gaseous EtOH (name: ethanol) was studied in binary-encounter-Bethe (BEB) theory on G0W0 levels//ωB97X-D3(BJ) (remark: not checked against measurements), where its electron energy at the peak of the ionization cross section equals 81 eV.
gaseous Si(CF3)F2 (name: difluoro(trifluoromethyl)silicon) was studied in binary-encounter-Bethe (BEB) theory on G0W0 levels//ωB97X-D3(BJ) (remark: not checked against measurements), where its electron energy at the peak of the ionization cross section equals 111 eV.
gaseous GaH2(NH2) (name: amidodihydridogallium) was studied in binary-encounter-Bethe (BEB) theory on G0W0 levels//ωB97X-D3(BJ) (remark: not checked against measurements), where its electron energy at the peak of the ionization cross section equals 76 eV.
gaseous Si(OEt) (name: ethoxosilicon) was studied in binary-encounter-Bethe (BEB) theory on G0W0 levels//ωB97X-D3(BJ) (remark: not checked against measurements), where its electron energy at the peak of the ionization cross section equals 69 eV.
Within binary-encounter-Bethe (BEB) theory on G0W0 levels//ωB97X-D3(BJ), gaseous SnBr2I (name: dibromoiodotin) (remark: not checked against measurements) is found to have an electron energy at the peak of the ionization cross section of 55 eV.
Within binary-encounter-Bethe (BEB) theory on G0W0 levels//ωB97X-D3(BJ), gaseous BMe(PH3) (name: methyl(phosphine)boron) (remark: not checked against measurements; a ground state's spin is unsure) is found to have an electron energy at the peak of the ionization cross section of 60 eV.
gaseous Ge(SH) (name: (sulfanyl)germanium) was studied in binary-encounter-Bethe (BEB) theory on G0W0 levels//ωB97X-D3(BJ) (remark: not checked against measurements), where its electron energy at the peak of the ionization cross section equals 52 eV.
gaseous CH2(SiH3)2 (name: 1,3-disilapropane) was studied in binary-encounter-Bethe (BEB) theory on G0W0 levels//ωB97X-D3(BJ) (remark: not checked against measurements), where its electron energy at the peak of the ionization cross section equals 62 eV.
gaseous GeH3(NMe2) (name: (dimethylamino)germane) was studied in binary-encounter-Bethe (BEB) theory on G0W0 levels//ωB97X-D3(BJ) (remark: not checked against measurements), where its electron energy at the peak of the ionization cross section equals 69 eV.
gaseous BH(NEt2) (name: (diethylamido)hydridoboron) was studied in binary-encounter-Bethe (BEB) theory on G0W0 levels//ωB97X-D3(BJ) (remark: not checked against measurements), where its electron energy at the peak of the ionization cross section equals 72 eV.
Within binary-encounter-Bethe (BEB) theory on G0W0 levels//ωB97X-D3(BJ), gaseous NCl2Br (name: bromodichloroamine) (remark: not checked against measurements) is found to have an electron energy at the peak of the ionization cross section of 70 eV.
gaseous Al(iBu)3 (name: triisobutylaluminium (TIBA)) was studied in binary-encounter-Bethe (BEB) theory on G0W0 levels//ωB97X-D3(BJ) (remark: not checked against measurements), where its electron energy at the peak of the ionization cross section equals 70 eV.
Within binary-encounter-Bethe (BEB) theory on G0W0 levels//ωB97X-D3(BJ), gaseous BMe2(PH3) (name: dimethyl(phosphine)boron) (remark: not checked against measurements) is found to have an electron energy at the peak of the ionization cross section of 64 eV.
gaseous GeCl3(OSiH3) (name: trichloro(siloxy)germane) was studied in binary-encounter-Bethe (BEB) theory on G0W0 levels//ωB97X-D3(BJ) (remark: not checked against measurements), where its electron energy at the peak of the ionization cross section equals 71 eV.
gaseous Si(NH2)(OMe)3 (name: aminotrimethoxysilane) was studied in binary-encounter-Bethe (BEB) theory on G0W0 levels//ωB97X-D3(BJ) (remark: not checked against measurements), where its electron energy at the peak of the ionization cross section equals 82 eV.
Within binary-encounter-Bethe (BEB) theory on G0W0 levels//ωB97X-D3(BJ), gaseous SbOF2 (name: difluorooxoantimony) (remark: not checked against measurements) is found to have an electron energy at the peak of the ionization cross section of 97 eV.
Within binary-encounter-Bethe (BEB) theory on G0W0 levels//ωB97X-D3(BJ), gaseous Si(vinyl)Cl (name: chloro(vinyl)silicon) (remark: not checked against measurements) is found to have an electron energy at the peak of the ionization cross section of 64 eV.
Within binary-encounter-Bethe (BEB) theory on G0W0 levels//ωB97X-D3(BJ), gaseous ZnEt(NMe2) (name: (dimethylamido)(ethyl)zinc) (remark: not checked against measurements) is found to have an electron energy at the peak of the ionization cross section of 78 eV.
Within binary-encounter-Bethe (BEB) theory on Hartree-Fock orbitals with an ωB97M-V threshold, gaseous PCl2(NiPr2) (name: dichloro(diisopropylamino)phosphine) (remark: not checked against measurements) is found to have an electron energy at the peak of the ionization cross section of 74 eV.
Within binary-encounter-Bethe (BEB) theory on G0W0 levels//ωB97X-D3(BJ), gaseous GeMe2Et (name: ethyldimethylgermanium) (remark: not checked against measurements) is found to have an electron energy at the peak of the ionization cross section of 66 eV.
gaseous SiHMe3 (name: trimethylsilane) was studied in binary-encounter-Bethe (BEB) theory on G0W0 levels//ωB97X-D3(BJ) (remark: not checked against measurements), where its electron energy at the peak of the ionization cross section equals 68 eV.
gaseous InCl(AsH3) (name: (arsine)chloroindium) was studied in binary-encounter-Bethe (BEB) theory on G0W0 levels//ωB97X-D3(BJ) (remark: not checked against measurements), where its electron energy at the peak of the ionization cross section equals 62 eV.
Within binary-encounter-Bethe (BEB) theory on G0W0 levels//ωB97X-D3(BJ), gaseous SiCl2(OSiMe3) (name: dichloro(trimethylsiloxo)silicon) (remark: not checked against measurements) is found to have an electron energy at the peak of the ionization cross section of 70 eV.
Within binary-encounter-Bethe (BEB) theory on G0W0 levels//ωB97X-D3(BJ), gaseous AlMe2(OiPr) (name: isopropoxodimethylaluminium (DMAI)) (remark: not checked against measurements) is found to have an electron energy at the peak of the ionization cross section of 72 eV.
gaseous GeH(OMe) (name: hydrido(methoxo)germanium) was studied in binary-encounter-Bethe (BEB) theory on G0W0 levels//ωB97X-D3(BJ) (remark: not checked against measurements), where its electron energy at the peak of the ionization cross section equals 69 eV.
Within binary-encounter-Bethe (BEB) theory on G0W0 levels//ωB97X-D3(BJ), gaseous ZnEt2(NCMe) (name: (acetonitrile)diethylzinc) (remark: not checked against measurements) is found to have an electron energy at the peak of the ionization cross section of 77 eV.
Within binary-encounter-Bethe (BEB) theory on G0W0 levels//ωB97X-D3(BJ), gaseous SiEt(OMe)3 (name: ethyltrimethoxysilane) (remark: not checked against measurements) is found to have an electron energy at the peak of the ionization cross section of 80 eV.
Within binary-encounter-Bethe (BEB) theory on G0W0 levels//ωB97X-D3(BJ), gaseous Mg(iPr)Cl (name: chloro(isopropyl)magnesium) (remark: not checked against measurements) is found to have an electron energy at the peak of the ionization cross section of 66 eV.
gaseous GeH2(NH3) (name: amminedihydridogermanium) was studied in binary-encounter-Bethe (BEB) theory on G0W0 levels//ωB97X-D3(BJ) (remark: not checked against measurements), where its electron energy at the peak of the ionization cross section equals 56 eV.
Within binary-encounter-Bethe (BEB) theory on G0W0 levels//ωB97X-D3(BJ), gaseous CF2BrCF2Br (name: 1,2-dibromotetrafluoroethane) (remark: not checked against measurements) is found to have an electron energy at the peak of the ionization cross section of 88 eV.
gaseous MgMe2 (name: dimethylmagnesium) was studied in binary-encounter-Bethe (BEB) theory on G0W0 levels//ωB97X-D3(BJ) (remark: not checked against measurements), where its electron energy at the peak of the ionization cross section equals 62 eV.
gaseous ZnMe (name: methylzinc) was studied in binary-encounter-Bethe (BEB) theory on G0W0 levels//ωB97X-D3(BJ) (remark: not checked against measurements), where its electron energy at the peak of the ionization cross section equals 74 eV.